We ran transition-state theory on rev-vdW-DF2//r2SCAN+rVV10 (no better than guessing on published processes) on the initial uptake of MoCl5 after the inhibitor CF3COOH (100 Pa; a layer with a one-molecule gap in each cell wherever it stays) on bare Mo(110) vs. a-SiO₂ (4.1 OH/nm²) (precursor supplied at 10 Pa) (remark: this method missed its lab check on sticking probabilities; first steps on ideal surfaces, not a film's selectivity; one patch of a glass that a learned potential made; the limits are for a further step that takes 1 s or no time; the slab has a lower form; this approach missed its lab check on selectivity; uptake on Mo(110) is rough) and found that its lower estimate of log10 of the relative uptake rate, Mo(110) vs. SiO₂, at T = 250 °C is -1.9, its lower estimate of log10 of the relative uptake rate, Mo(110) vs. SiO₂, at T = 400 °C is -4.5, its upper bound for the uptake rate on Mo(110) relative to that on SiO₂, as log10, at 250 °C is 2.0 and its upper bound for the uptake rate on Mo(110) relative to that on SiO₂, as log10, at 400 °C is 2.5.